Simulation summary

gaseous Mo(EtCp)2H (name: bis(ethylcyclopentadienyl)hydridomolybdenum) was studied in ωB97X-D3(BJ), where its shortest central atom–ligand distance d(Mo–C) equals 2.220 Å, its longest Mo(center)–C(ligand) distance equals 2.359 Å, its distance between the central Mo atom and a coordinating H atom equals 1.676 Å, its EtCp-Mo-EtCp angle equals 160 degrees and its EtCp-Mo-H angle equals 100 degrees. Within PBE0-D3(BJ)//ωB97X-D3(BJ), bond scission in a free Hf(NCO)3 molecule to form Hf(NCO)2 and NCO (remark: not checked against measurements) is found to have a dissociation energy at 0 K of 5.39 eV. The reaction N-H* + SiHCl3 → N-SiHCl2* + HCl on amorphous Si3N4 with 4.3 NH2 and 4.3 NH per nm² (1.16 nm² cell) was studied in r2SCAN+rVV10 (remark: this method missed its lab check on barriers; its edge-sharing tetrahedra may be unusually reactive; one patch of a glass that a learned potential made; the slab has a lower form), where its transition-state level, with the zero of energy at the separated reactants equals -0.39 eV. Zn substituting for Ge in tetragonal germanium dioxide (most favourable atomic arrangement for each defect charge) was studied in DFT-r2SCAN (remark: not checked against measurements), where its relaxation volume ΔV_rel of the -2 charge state, Fermi energy at the valence band edge equals 7.9 Å^3, its relaxation volume ΔV_rel of the -2 charge state, Fermi energy at the conduction band edge equals -8.6 Å^3, its rate of change of the formation energy with equibiaxial tensile strain in (001), charge -2, Fermi level at the top of the valence band equals -147 meV/% and its dE_f/dε (uniaxial stress ∥ [100], tensile ε > 0, q = -2, EF = E_VBM) equals -39 meV/%. a t-Hf0.5Zr0.5O2 (110) slab in vacuum (P42/nmc, 6 cation layers) (Miller indices referred to a 3.6 × 3.6 × 5.2 Å cell, alternating Hf and Zr planes, 2 NH3 adsorbed per 26 Å² cell on each surface) was studied in one-shot HSE06 on r2SCAN+rVV10 orbitals and geometries (remark: not checked against measurements; it may have no barrier to the lower form; only metastable), where its surface formation energy (mean of both faces, relative to the crystal and free NH3 at 0 K) equals 1.0 J/m2, its ΔE vs. bulk m-phase (P21/c) and free NH3 at 0 K equals 409.3 meV per cation and its ΔE_ads per NH3 vs. the bare slab (exothermic if negative) equals -0.633 eV. Within HSE06 on r2SCAN+rVV10 geometries, monoclinic (P21/c) HfO2 with Al on 6.25% of the cation sites and compensating vacancies on 1.56% of the O sites (clamped to the polar phase's (001) plane at +2% biaxial strain, in its own lowest orientation, one quasi-random Hf30Al2O63 cell) (remark: not checked against measurements) is found to have a theoretical Eg (counting any defect levels) of 5.7 eV. A C atom (bonded to H, 2 C and Ru; C-C 1.41 to 1.43 Å, C-Ru 2.19 Å; one of 2 alike) of gaseous tricarbonyl(1,3-cyclohexadiene)ruthenium (Ru(chd)(CO)3) (isolated molecule) was studied in r2SCAN on r2SCAN+rVV10 geometries, where its Bader effective charge of carbon in the ground state equals -0.18 e and its Bader atomic charge q(C) in the core-hole final state, hole charge counted equals -1.21 e. Within HSE06 on r2SCAN geometries, an H atom (of a hydroxyl; nearest O at 0.970 and 2.15 Å; its O has Zn at 2.13 Å (which has 5 O), In at 2.21 Å (5 O), In at 2.49 Å (6 O)) at interstitial H (charge +1; as a hydroxyl; nearest metals Zn at 2.4 Å, Zn at 2.5 Å, In at 2.6 Å, In at 2.8 Å and Ga at 3.3 Å) in a-InGaZnO4 model prepared by cooling at 3 K/ps (remark: such values missed their lab check, which had only other elements; a learned potential made the glass) is found to have a ²H QCC (C_Q) of 0.293 MHz and an electric field gradient asymmetry parameter of 0.02. the intermediate in the aqueous oxidation of the Si-H bond of Si(OSiH3)3-H (a cluster model of silicon's native oxide) by HOCl (3 further explicit waters, etchant at 1 mol/L, multistep oxidation; at this point: adduct) was studied in B3LYP-D4/C-PCM, where its length of the Si–H bond to the leaving group equals 1.484 Å. the gas-phase protolysis SiH2I2 + HI → SiHI3 + H2 was studied in ωB97X-D3(BJ), where its second-product H–H separation for the newly formed bond equals 0.76 Å and its MBO(H–H) for the new bond in product 2 equals 1.00. Within rev-vdW-DF2, an ordered monolayer of the thiol C6H5F9S (R-SH → RS* + H*, R = 1H,1H,2H,2H-perfluorohexyl, H* on a surface anion) on bare Cu2O(111) (2.15 molecules per nm², 2 per cell) (remark: not checked against measurements; a non-stoichiometric surface may be more stable; includes a rearrangement of the surface) is found to have an average reaction energy per adsorbate (uncoated surface and gas as reference, negative = favourable) of -2.45 eV and a ΔE_rxn per unit area (vs uncoated surface + gas, negative if exothermic) of -5.3 eV/nm². Within HSE06-D3(BJ)//r2SCAN+rVV10 with a ωB97M-V cluster correction, the etch step (*O)2SiCl2 + Cl2(g) → (*O)SiCl3 + *OCl (Cl2 breaking the Si-O back bond) on (0001)-oriented α-quartz (SiO2) with 9.7 × 10¹⁴ geminal surface hydroxyls per cm² (A_cell = 1.44 nm²) (remark: r2SCAN+rVV10 missed its lab check on barriers; a lower path may exist) is found to have a forward barrier from the adsorbed state of 3.22 eV, a transition-state energy minus the sum of the isolated reactant energies of 2.96 eV, a back-reaction barrier of 0.63 eV and an Ea,overall (largest value of later-state energy minus earlier-state energy) of 3.22 eV.